## cadmium scandium germanide (Cd₂ScGe) (No. 123)
GGA-PBEsol results
density of states within about 0.2 eV of the Fermi level: 0.371 states/eV per atom
shear modulus (Hill average): 38.62 GPa
Young's modulus (Hill average): 99.74 GPa
elastic constant C11: 133.1 GPa
elastic constant C12: 70.51 GPa
elastic constant C13: 52.92 GPa

## lithium silver lead iodide (LiAgPb₂I₆) (No. 146)
PET-OMat-S (machine-learned potential) results
volume: 39.0 Å³ per atom

## NbMoPt4 (Pmmm)
r2SCAN meta-GGA results
remark: without LO-TO splitting
highest zone-center phonon frequency: 212 cm⁻¹

## In₂PBi (No. 122), cell parameters taken from In₂AsBi
r2SCAN meta-GGA results
mean distance to the nearest neighbour: 2.712 Å
mean distance from the P site to its 4 nearest neighbours: 2.633 Å

## AsTe₃ (No. 47), cell parameters taken from SbTe₃
PET-MAD-S 1.6 (machine-learned potential) results
remark: without LO-TO splitting
highest zone-center phonon frequency: 124 cm⁻¹

## tantalum titanium aluminum boride (TaTi₂AlB₈) (No. 191)
GGA-PBEsol results
volume: 8.6 Å³ per atom

## VAu intermetallic (No. 123)
PBEsol+DMFT results
largest lasting moment of a d shell in the paramagnet: 1.078 μB
largest instantaneous moment of a d shell: 2.251 μB
mass enhancement of the quasiparticles: 2.006

## SnZr₃CGe₃ (No. 156)
PET-OMAD-S (machine-learned potential) results
volume: 20.3 Å³ per atom

## bismuth indium selenide (BiIn₃Se₆) (No. 6)
HSE06+D3(BJ) results
formation energy: -0.57 eV per atom

## ordered Mg₀.₆Zn₀.₄S₀.₂Te₀.₈ (No. 8)
vdW-DF3-opt1 results
hole mass (harmonic mean over directions): 0.343 m_e

## Ag₂SnSSe₂ (No. 36)
GGA-PBEsol results
formation energy: -0.20 eV per atom

## ordered In₀.₂Ga₀.₈P₀.₄Sb₀.₆ (No. 160), under 1 GPa
GGA-PBEsol results
density of states within about 0.2 eV of the Fermi level: 0.032 states/eV per atom